crystal; space group; system; method; result; measured
W31In; Fm-3m; -; r²SCAN; "density 18.85 g cm⁻³; energy above the lowest-energy combination of other phases 56 meV/atom; cohesive energy (E_coh) 7.74 eV atom⁻¹; total density of states (TDOS) at E_F 0.41 per eV per atom"; -
ZnNdRbSe3(010) surface; Cmcm; -; r²SCAN; surface formation energy 0.25 J/m^2; -
Bi3RhMn; Cmmm; -; r²SCAN+rVV10; formation energy -0.16 eV atom⁻¹; -
V2TiO6; Cm; -; r²SCAN+U+rVV10; "largest atomic magnetic moment 0.77 Bohr magnetons; magnetic polarization J 0.00 T; ferromagnetic stabilization energy relative to the lowest competing magnetic order -3 meV per magnetic atom"; -
pseudobrookite TiFe2O5(011) surface; -; -; HSE06, as a correction to r²SCAN+U+rVV10; "HSE06-calculated ionization energy (IE) 7.13 eV; depth of the HSE06 conduction band edge below the vacuum level at the most stable surface 3.57 eV"; -
Au2NaSb2; C2/m; -; r²SCAN+rVV10; magnetic moment 0.00 μ_B/atom; -
PtSi3P2; P1; -; HSE06; "calculated E_g^dir 1.70 eV; calculated SOC-corrected band gap 1.00 eV"; -
pyrochlore Hf2Sm2O7; -; -; the study of doping limits (r²SCAN, against HSE06's band edges); n-type pinning energy below the CBM 0.61 eV; -
Ga2Mn(001) surface; P4/mmm; slab: large; learned potential, on a structure that it relaxed and DFT didn't; "machine-learning force field (MLFF) adsorption energy ΔE_ads of N at a geometry relaxed only with the MLFF 0.84 eV; machine-learning force field (MLFF) adsorption energy ΔE_ads of O at a geometry relaxed only with the MLFF 0.23 eV; ΔΔE_ads(N − O) with both relaxation and energies from a machine-learning interatomic potential and no DFT relaxation 0.61 eV"; -
WZr3N6; Cmc21; -; HSE06; calculated E_g^dir 2.94 eV; -
kotulskite (PdTe); P63/mmc; -; r²SCAN; "density 8.94 g cm⁻³; energy above the lowest-energy combination of other phases 23 meV/atom; cohesive energy (E_coh) 3.54 eV atom⁻¹; total density of states (TDOS) at E_F 0.53 per eV per atom"; density 9.18 g/cm³ (kotulskite, nickeline type), cohesive energy 626 kJ/mol, or 3.24 eV per atom (heats of formation)
Bi2Mg; C2/m; -; r²SCAN+rVV10; magnetic moment 0.00 μ_B/atom; -